Computed values

Within r²SCAN, AgAlAuPd (No. 99) is found to have a d_NN(Pd–Al) of 2.54 Å, a d_NN(Au–Al) of 2.70 Å and a d_NN(Pd–Ag) of 2.88 Å.
Within r²SCAN, In4Ga (P-1) is found to have a d_NN(In–Ga) of 2.94 Å.
LaPd₂Sc (No. 123) was studied in r²SCAN, where its mean La Bader volume equals 22.2 Å^3, its mean Sc Bader volume equals 11.0 Å^3 and its mean Pd Bader volume equals 25.3 Å^3.
LaO₅Ti₂ (No. 59) was studied in HSE06, where its calculated minimum direct band gap equals 0.59 eV.
Co₂Sn₃ (No. 15) was studied in r²SCAN, where its second-order elastic constant C11 equals 162 GPa, its second-order elastic constant C12 equals 68.4 GPa, its second-order elastic constant C13 equals 75.7 GPa, its second-order elastic constant C22 equals 99.5 GPa, its second-order elastic constant C23 equals 73.3 GPa and its second-order elastic constant C33 equals 143 GPa.
F₄GdK (No. 62) was studied in r²SCAN, where its magnetic polarization J equals 0.95 T.
GeIn₂Sr₃ (No. 63) was studied in r²SCAN, where its d_NN(In–Ge) equals 2.84 Å, its d_NN(Sr–Ge) equals 3.32 Å and its d_NN(Sr–In) equals 3.40 Å.
Zr2Ir3Al9 (Cmcm) was studied in r²SCAN, where its resistivity–mean free path product along the worst axis equals 130 ×10⁻¹⁶ Ω m².
AgRb₂TaTe₄ (No. 70) was studied in r2SCAN+rVV10, where its V_zz(Ta) equals -3.87 ×10²¹ V/m², its Ta-site field-gradient asymmetry parameter equals 0.24, its magnitude of e²qQ/h at the Ta site equals 297 MHz, its Ta NQR frequency ν_NQR (highest line) equals 63.2 MHz, its V_zz(Te) equals 14.1 ×10²¹ V/m² and its Te-site field-gradient asymmetry parameter equals 0.41.
Within r2SCAN+rVV10, CaCe₃Cs₃S₈ (No. 166) is found to have a mass density of 3.91 g/cm^3.
BaCo₂O₄ (No. 59) was studied in r2SCAN+U, where its slope of E_g versus pressure equals 6.6 meV/GPa, its calculated hydrostatic deformation potential of the gap (dE_g/dlnV) equals -0.98 eV, its calculated dE_g^dir/d ln V equals -1.27 eV and its B equals 149 GPa.
Within r²SCAN, CPuRh₃ (No. 221) is found to have a d_NN(Rh–C) of 2.09 Å and a d_NN(Pu–Rh) of 2.96 Å.
Cr₂GeK₂Se₆ (No. 12) was studied in r2SCAN+rVV10, where its E_form equals -0.91 eV atom⁻¹.
BrHSeZr (No. 160) was studied in r2SCAN+rVV10, where its Br 4p PDOS per atom integrated over occupied states equals 5.2 and its centroid of the occupied Br 4p PDOS (E_VBM = 0) equals -3.82 eV.
Ge₂O₇Rb₂Sn₂ (No. 164) was studied in r²SCAN, where its d_NN(Ge–O) equals 1.75 Å, its d_NN(Sn–O) equals 2.09 Å and its d_NN(Rb–O) equals 3.03 Å.
Mg₃₁O₃₂Zn (No. 221) was studied in r²SCAN, where its G-modulus equals 133 GPa, its Young modulus equals 315 GPa, its Poisson coefficient equals 0.19, its mass density equals 3.71 g/cm^3, its B equals 168 GPa and its universal anisotropy factor A_U equals 0.17.
Au₂ClORb₅ (No. 71) was studied in r2SCAN + spin-orbit coupling, where its r²SCAN bandgap including SOC equals 1.02 eV.
Within r²SCAN, Al₂CoLa₅ (No. 55) is found to have a magnetic moment per atom of 0.00 Bohr magnetons per atom.
Within r²SCAN, In₂Mg₂Zn (No. 38) is found to have a reflectance (λ = 450 nm) of 85 %, a reflectance (λ = 550 nm) of 85 %, a reflectance (λ = 633 nm) of 82 % and a reflectance (λ = 650 nm) of 81 %.
Within r2SCAN + spin-orbit coupling, CuSiAsS (R3m) is found to have a spin splitting ΔE_VB of 3 meV, a valence-band spin-splitting coefficient α of 0.17 eV Å, a spin splitting of the conduction band of 1 meV and a conduction-band spin-splitting constant α of 0.19 eV Å.
B₂F₈InMn (No. 164) was studied in r2SCAN+U shifted to the HSE06 gap, where its long-wavelength refractive index equals 1.87, its optical dielectric constant equals 3.51, its Δn(λ → ∞) equals 0.942, its birefringence Δn at 589 nm equals 0.547, its lowest photon energy with direct absorption coefficient α_dir ≥ 1 μm⁻¹ equals 1.45 eV and its calculated absorption onset relative to the band gap equals 0.76 eV.
Au₂CoLa₅ (No. 55) was studied in r²SCAN, where its Bader partial charge averaged over La sites equals 1.07 e, its Bader partial charge averaged over Co sites equals -1.61 e and its Bader partial charge averaged over Au sites equals -1.86 e.
La₂Si₂Zn (No. 12) was studied in r²SCAN, where its atomic volume equals 23.4 Å³/atom.
Within r2SCAN+U, CLiO₄V (No. 14) is found to have an electron band mass of 7.70 m_e.